DFT results

Crystal & System & Theory & Remark & Valence band maximum below the vacuum level [eV] \\
\hline
CdZnF4 & sheet & GGA-PBE & - & 8.81 \\
Bi$_{4}$S$_{3}$Te$_{3}$ & 2D sheet & GGA-PBE & - & 5.46 \\
GeBiSbTe4 & 2D sheet & DFT-LDA & doubtful & 4.54 \\
HfSSe & 2D sheet, -1.6% uniaxial strain along a shortest lattice vector & HSE & - & 6.06 \\
SnPtS$_{2}$Se$_{2}$ & 2D sheet, +1.6% biaxial strain in its plane & optB88-vdW & - & 5.86 \\
BiSbS$_{3}$ & 2D sheet & SCAN & doubtful & 6.29 \\
W$_{2}$Se$_{3}$S & 2D sheet & GGA-PBE & - & 5.20 \\
PbSnBr$_{4}$ & 2D sheet & SCAN & - & 6.85 \\
In$_{6}$TeS$_{5}$ & 2D sheet, -0.75% uniaxial strain along a shortest lattice vector & r2SCAN+rVV10 & doubtful & 6.59 \\
WMoS$_{4}$ & 2D sheet & TPSS & - & 5.88 \\
SnGeSb$_{4}$Se$_{8}$ & 2D sheet & HSE & doubtful: the step to a band edge, which was taken from another method's bands, may not hold here & 5.73 \\
magnesium iodide (MgI$_{2}$) & 2D sheet & r²SCAN & - & 6.77 \\
HfZr$_{3}$Se$_{6}$S$_{2}$ & 2D sheet & DFT-LDA & - & 5.82 \\
Cr2I2ClBr3 & sheet, -0.5% biaxial strain in its plane & HSE & doubtful & 7.18 \\
Fe$_{2}$SbPSe$_{6}$ & 2D sheet, on the lattice of Mn2SbPSe6 & r²SCAN & doubtful & 4.70 \\
lead selenide (PbSe) & 2D sheet & HSE & - & 4.64 \\
tin monosulfide (SnS) & 2D sheet, +1.5% biaxial strain in its plane & GGA-PBEsol & - & 4.59 \\
GeI2 & sheet & HSE & - & 6.50 \\
molybdenum(VI) oxide (MoO$_{3}$) & 2D sheet & GGA-PBE & - & 8.48 \\
boron antimonide (BSb) & 2D sheet & r2SCAN+rVV10 & - & 4.67 \\
bismuth telluroiodide (BiTeI) & 2D sheet & HSE & doubtful & 5.98 \\
Ge$_{2}$NBr & 2D sheet & GGA-PBEsol & - & 5.10 \\
YSb3Te6 & sheet, on the lattice of BiSb3Te6 & HSE & doubtful & 5.60 \\
indium monotelluride (InTe) & 2D sheet, -1% biaxial strain in its plane & PW91 & - & 5.51 \\
Sn$_{4}$S$_{5}$Se$_{3}$ & 2D sheet, +2.4% biaxial strain in its plane & HSE06@PBE & doubtful & 6.80 \\
WSeTe & 2D sheet, -1% biaxial strain in its plane & GGA-PBEsol & doubtful & 5.31 \\
hafnium diselenide (HfSe$_{2}$) & 2D sheet & DFT-LDA & - & 5.57 \\
cadmium selenide (CdSe) & 2D sheet & DFT-LDA & - & 5.19 \\
BiSbI$_{6}$ & 2D sheet, +0.8% biaxial strain in its plane & GGA-PBEsol & - & 6.25 \\
InGaS2 & sheet, +3% uniaxial strain in its plane, at right angles to a shortest lattice vector, other dimensions held & GGA-PBE & doubtful & 6.02 \\
InSbTe3 & sheet, +1.6% biaxial strain in its plane & GGA-PBEsol & doubtful & 5.33 \\
Mo$_{2}$SeTe$_{3}$ & 2D sheet, +1% uniaxial strain in its plane, at right angles to a shortest lattice vector, other dimensions held & optB88-vdW & doubtful & 5.07 \\